compound	functional	remark	result
gas-phase reaction Hf(NMe2)3(NEt2) → Hf(NMe2)3 + NEt2	ωB97M(2)//PBE0-D3(BJ)	not checked against measurements	bond dissociation enthalpy at 298 K 399.5 kJ/mol
the gas-phase reaction PtF2 → PtF + F	CCSD(T)//PBE0-D3(BJ)	not checked against measurements; spin-orbit coupling is treated only roughly	bond dissociation enthalpy at 298 K 432.8 kJ/mol
gas-phase reaction FeCpMe(CO)2 → FeCpMe(CO) + CO	CCSD(T)//PBE0-D3(BJ)	a large T1 diagnostic	bond dissociation enthalpy at 298 K 171.1 kJ/mol
the gas-phase reaction Ru(CO)5 → Ru(CO)4 + CO	CCSD(T)//PBE0-D3(BJ)	-	bond dissociation enthalpy at 298 K 125.1 kJ/mol
gas-phase reaction GaCl2(OMe) → GaCl2 + OMe	r2SCAN-D4//PBE0-D3(BJ)	not checked against measurements	bond dissociation enthalpy at 298 K 330.3 kJ/mol
gas-phase reaction MoBr4 → MoBr3 + Br	ωB97M-V//PBE0-D3(BJ)	-	bond dissociation enthalpy at 298 K 254.9 kJ/mol; Gibbs energy of reaction at 298 K and 1 bar 213 kJ/mol; Gibbs energy of reaction at 500 K and 1 bar 182 kJ/mol; Gibbs energy of reaction at 700 K and 1 bar 152 kJ/mol
gas-phase reaction SbCl3(NH2Me) → SbCl3 + MeNH2	PBE0-D3(BJ)	not checked against measurements	bond dissociation enthalpy at 298 K 54.7 kJ/mol; reaction entropy at 298 K and 1 bar 143 J/(mol K)
gas-phase reaction CrO2F2 → CrO2F + F	ωB97M(2)//PBE0-D3(BJ)	-	bond dissociation enthalpy at 298 K 463.8 kJ/mol